| Crystal | Symmetry | System | Theory | Remark | ω$_{max}$(Γ) [cm⁻¹] |
|---|---|---|---|---|---|
| AuCu$_2$Te$_6$ | P$\bar{3}$1m | - | PET-OMat-S (machine-learned potential) | without LO-TO splitting | 150 |
| Mg$_2$SSn$_2$Te$_3$ | P4mm | - | PET-OMat-S (machine-learned potential) | without LO-TO splitting | 276 |
| AlRu$_2$Y$_3$ | P4/mmm | - | PET-OMat-S (machine-learned potential) | without LO-TO splitting | 228 |
| O$_3$PbSr | R$\bar{3}$c | - | PET-OMat-S (machine-learned potential) | without LO-TO splitting | 559 |
| CrV$_8$W | C2/m | - | DFT (PBEsol) | without LO-TO splitting | 285 |
| TiCr2Pd9 | P4/mmm | - | MACE-MPA-0 (machine-learned potential) | without LO-TO splitting | 205 |
| Pt2FeCo | Imm2 | - | DFT (PBEsol) | without LO-TO splitting | 289 |
| C$_2$CrSc | P4/nmm | - | HSE06 hybrid DFT | without LO-TO splitting | 1201 |
| Al$_2$MgSnZn | I4mm | - | DFT (PBEsol) | without LO-TO splitting | 290 |
| CuF$_6$Y | R$\bar{3}$ | - | DFT (PBEsol) | without LO-TO splitting | 563 |
| CaIn2SnO6 | R-3 | - | DFT (PBEsol) | without LO-TO splitting | 566 |
| AuCoInSb | P2/m | - | SevenNet-0 (machine-learned potential) | without LO-TO splitting | 197 |
| Ga2NSb | P3m1 | at 5 GPa | PET-OMat-S (machine-learned potential) | without LO-TO splitting | 565 |
| BaLa$_2$O$_6$Sn | R$\bar{3}$ | - | WC | without LO-TO splitting | 588 |
| Fe7Co9 | I4/mmm | - | EAM (force field) | without LO-TO splitting | 303 |
| O$_6$P$_4$S | P2$_1$/c | external pressure of 2 GPa | r2SCAN+D3(BJ) | without LO-TO splitting | 977 |
| Cs$_4$KP$_2$Rb | P$\bar{6}$m2 | - | PET-MAD-S 1.6 (machine-learned potential) | without LO-TO splitting | 155 |
| Cd2ScPd3 | P4/mmm | - | BEEF-vdW | without LO-TO splitting | 233 |
| CaRu2BPb2 | P4/mmm | - | DFT (PBEsol) | without LO-TO splitting | 492 |
| NTa$_8$ | P4$_2$/mnm | - | PET-OMat-S (machine-learned potential) | without LO-TO splitting | 673 |
| CrNi2Ga | P4/mmm | - | r2SCAN meta-GGA | without LO-TO splitting | 288 |
| C$_5$H$_{12}$Cl$_2$N$_4$OZn | P$\bar{1}$ | external pressure of 6 GPa | r2SCAN+D3(BJ) | without LO-TO splitting | 3544 |
| ScCdIn2 | P4/mmm | - | MACE-MPA-0 (machine-learned potential) | without LO-TO splitting | 180 |
| Cd$_3$Mg$_2$Se$_3$Te$_2$ | R3m | - | PET-MAD-S 1.6+D3(BJ) (machine-learned potential) | without LO-TO splitting | 328 |